First-principles data

According to TASK, a Si dangling bond with C, C, N back bonds plus an extra S, near the interface of nitrided SiO2 and 4H-SiC(11-20) (0.7 Å on the 4H-SiC side of interface 2) (remark: one site in one model; a lower structure may be missing; the same calculation in HSE06 missed its lab check) has an ε(0/-1) − E_VBM, 4H-SiC of 0.89 eV.

According to TASK, a carbon vacancy close to the interface between an Al2O3 overlayer and 4H-SiC(0001) (4H-SiC(000-1) C face against Al2O3, interface 2, 5.9 Å into the 4H-SiC, 4 Si nearest neighbours) (remark: one site in one model; a metastable level in HSE06; the same calculation in HSE06 missed its lab check) has an ε(0/-1) − E_VBM, 4H-SiC of 2.60 eV and an ε(-1/-2) − E_VBM, 4H-SiC of 2.39 eV.